Ba$_2$ZnTeO$_6$ (space group R-3m, no. 166)
functional: r²SCAN+rVV10
mean atomic volume: 14 Å^3/atom

Ti$_{12}$N (space group P-31m, no. 162)
functional: r²SCAN
formation energy: -0.3 eV/atom

PtSbI (space group Pmmn, no. 59)
functional: r²SCAN+D3
formation energy: -0.4 eV/atom

Cs$_2$PbHf$_2$O$_6$ (space group P2$_1$/c, no. 14)
functional: r²SCAN
theoretical bandgap: 3.4 eV

NaMoSe$_2$ (space group P-1, no. 2)
functional: HSE06+D3
net spin moment: 0.0 Bohr magnetons per atom

Os$_2$FeSb (space group Fm-3m, no. 225)
functional: r²SCAN
net spin moment: 1.1 Bohr magnetons per atom

orthorhombic potassium titanium oxide (KTi₂O₄) (space group Pmmn)
functional: r²SCAN
compression modulus: 83 GPa

CoCuZnGa (space group F-43m, no. 216), NM calculation
functional: r²SCAN
formation energy: 0.0 eV/atom